First-principles data

Crystal  Space group  Theory  Remark  Result
Rb3SnS3  C2/m  r2SCAN+rVV10  -  electron DOS effective mass 1.5 m0; effective density of states in the conduction band at room temperature 4.5e+19 per cm³; E_CB2 − E_CB1 0.60 eV; effective hole mass 1.6 m0; valence band DOS mass 3.2 m0; valence-band effective DOS at room temperature 1.4e+20 per cm³
Ti4Ta4Mo3  C2/m  r²SCAN  metallic, and in good metals electrons carry most of the heat  B/G 2.86; speed of sound (longitudinal) 4.95 km/s; transverse wave speed cT 2.42 km/s; average speed of sound 2.72 km/s; Debye characteristic temperature 315 K; minimum lattice thermal conductivity 0.83 W m⁻¹ K⁻¹
Ca4Ru  Ibam  r2SCAN+rVV10  -  R at λ = 450 nm 51 %; R at λ = 550 nm 55 %; R at λ = 633 nm 58 %; R at λ = 650 nm 57 %
Ag2MnTi2S6  P-31m  r²SCAN  -  m* of holes parallel to the (001) plane 2.0 m0; hole effective mass along c 1.4 m0